DFT results

When PaLaGe2O8 (space group I-4m2) is calculated with r²SCAN, the calculated electronic band gap is 3.25 eV.